Computed values

When Rh in place of one Si atom in the top plane of the Si-terminated tetragonal MoSi2(112) surface (Rh relaxes off the site) is calculated with rev-vdW-DF2, the vertical position of Rh above the clean surface's outermost atoms is 0.04 Å, the Rh offset from the lattice site is 0.84 Å, the distance between Rh and the closest Si atom is 2.33 Å, the distance between Rh and the closest Mo atom is 2.60 Å, the net Bader charge of Rh is -0.78 e and the maximum relaxation distance of any host atom is 0.84 Å.